monoclinic Ge1 O4 Ti1 (Cm, #8) | optPBE-vdW | orientationally averaged effective hole mass (harmonic average): 4.640 m0
LuWN3 (R3c) | LDA (remark: doubtful) | orientationally averaged effective hole mass (harmonic average): 0.939 m0
cubic N8 Si5 Sn1 (F-43m, #216) | r²SCAN | orientationally averaged effective hole mass (harmonic average): 0.868 m0 | G_H: 195.5 GPa | aggregate Young's modulus Y (VRH): 477.9 GPa | C11: 442.6 GPa | C12: 208.9 GPa
C5H16N2O10P2 (P-1), at 0.5 GPa | LDA (remark: doubtful) | orientationally averaged effective hole mass (harmonic average): 7.542 m0
monoclinic Mn1 O4 Ti1 (P21/c, #14) | GGA-PBEsol (remark: doubtful) | orientationally averaged effective hole mass (harmonic average): 1.817 m0
MgCdZnSe3 (P63mc), at 6 GPa | r²SCAN | orientationally averaged effective hole mass (harmonic average): 0.512 m0 | median optical transition energy: 6.330 eV
rhombohedral Ba1 Li4 Sb2 (R-3m, #166) | GGA-PBEsol | orientationally averaged effective hole mass (harmonic average): 0.310 m0
tetragonal O12 Pb4 Ti1 Zr3 (P4/mmm, #123), under an applied pressure of 2 GPa | AM05 (remark: doubtful) | orientationally averaged effective hole mass (harmonic average): 0.475 m0
alpha-tetrathiafulvalene (C6H4S4) (P21/c), +1.5% biaxial strain in the (001) plane | rVV10 | orientationally averaged effective hole mass (harmonic average): 2.312 m0
tetragonal B5 H9 (I4mm, #107) | MN15-L (remark: doubtful) | orientationally averaged effective hole mass (harmonic average): 2.020 m0
C4H10N2O4 (P21/c) | rVV10 (remark: doubtful) | orientationally averaged effective hole mass (harmonic average): 3.100 m0
hexagonal C1 Cu1 N1 (P6mm, #183) | r²SCAN | orientationally averaged effective hole mass (harmonic average): 2.455 m0
rhombohedral As1 Cd1 K4 P1 (R3m, #160) | GGA-PBEsol | orientationally averaged effective hole mass (harmonic average): 2.007 m0
rhombohedral Pb1 Te2 Zn1 (R3m, #160), (0001) biaxial strain, ε = -1% | rSCAN | orientationally averaged effective hole mass (harmonic average): 0.418 m0
tetragonal Ba2 Ge1 Hf1 O6 (P4/mmm, #123) | MS1 | orientationally averaged effective hole mass (harmonic average): 1.416 m0 | median optical transition energy: 9.468 eV
Ga2ScAlO6 (C2/m) | vdW-DF2 | orientationally averaged effective hole mass (harmonic average): 1.185 m0
orthorhombic O2 S1 (Aea2, #41), under an applied pressure of 6 GPa | LDA | orientationally averaged effective hole mass (harmonic average): 1.242 m0
LaPtSbO6 (P-31m) | GGA-PBEsol | orientationally averaged effective hole mass (harmonic average): 2.574 m0 | total energy with respect to the P312-ordered phase: 52.14 meV atom⁻¹
cubic Hf2 O7 Sc2 (Fd-3m, #227) | GGA-PBEsol (remark: doubtful) | orientationally averaged effective hole mass (harmonic average): 0.779 m0
Al4B3P3As4 (R3m), -0.75% uniaxial strain along [0001] | SCAN | orientationally averaged effective hole mass (harmonic average): 0.296 m0
guanajuatite (Bi2Se3) | GGA-PBEsol (remark: doubtful) | orientationally averaged effective hole mass (harmonic average): 0.312 m0 [measured: Bi2Se3 (R-3m): hole mass = 0.12 m_e]
trigonal B1 In1 P1 Sb1 (P3m1, #156) | BEEF-vdW (remark: doubtful: the gap is so narrow that the bands may be inverted) | orientationally averaged effective hole mass (harmonic average): 0.119 m0
PbCdTe2 (R3m) | MS2 | orientationally averaged effective hole mass (harmonic average): 0.477 m0
monoclinic Ca1 Cl4 Sn1 (C2/m, #12) | HSE (remark: doubtful) | orientationally averaged effective hole mass (harmonic average): 1.079 m0
rhombohedral Al1 B2 Ga2 P5 (R3m, #160) | GGA-PBEsol | orientationally averaged effective hole mass (harmonic average): 0.354 m0
orthorhombic Lu1 O4 Ta1 (Cmc21, #36), +3% strain applied along the [001] axis | r²SCAN | orientationally averaged effective hole mass (harmonic average): 2.028 m0 | E_strain: 7.618 meV atom⁻¹ | σ_uniaxial (tensile > 0): 6.351 GPa
wurtzite CdTe (P63mc, #186), under +3.6% shear between [11-20] and [1-100] | r²SCAN | orientationally averaged effective hole mass (harmonic average): 0.249 m0 | E_strain: 1.869 meV atom⁻¹ | shearing stress (τ): 0.473 GPa [measured: unstrained CdTe (F-43m): hole mass = 0.63 m_e]
rhombohedral Ca1 Te1 (R-3m, #166) | rev-vdW-DF2 | orientationally averaged effective hole mass (harmonic average): 0.619 m0
trigonal Ac1 Li2 Na1 P2 (P-3m1, #164) | WC | orientationally averaged effective hole mass (harmonic average): 0.443 m0
monoclinic C4H5F2NO2 (P21/c, #14) | r²SCAN (remark: doubtful) | orientationally averaged effective hole mass (harmonic average): 7.878 m0
triclinic C8H6BrN3O2 (P-1, #2), (001) biaxial strain, ε = -1.2% | r2SCAN+rVV10 | orientationally averaged effective hole mass (harmonic average): 2.638 m0 | E_strain: 0.388 meV atom⁻¹ | mean biaxial stress (tension positive): -0.497 GPa
monoclinic Pb2 S3 Sn4 Te3 (Pm, #6) | r²SCAN (remark: doubtful: the gap is so narrow that the bands may be inverted) | orientationally averaged effective hole mass (harmonic average): 0.217 m0